{"compound": "Ga4B3As7", "space_group": "R3m", "system": "+2% biaxial strain in the (0001) plane", "method": "HSE06 hybrid DFT", "lattice parameter a [Å]": 3.812, "c [Å]": 64.64, "ρ_calc [g cm⁻³]": 5.117, "average distance from each atom to its closest neighbor [Å]": 2.228, "shortest As nearest-neighbour distance [Å]": 2.066, "maximum first-shell bond length around arsenic [Å]": 2.450}
{"compound": "Bi2ScS4Cl", "space_group": "C2/m", "system": "at 1.5 GPa", "method": "HSE06 hybrid DFT", "lattice parameter a [Å]": 12.30, "lattice parameter b [Å]": 3.833, "c [Å]": 8.538, "ρ_calc [g cm⁻³]": 5.746, "average distance from each atom to its closest neighbor [Å]": 2.657, "average nearest-neighbor distance at the 6-coordinate Sc site [Å]": 2.582}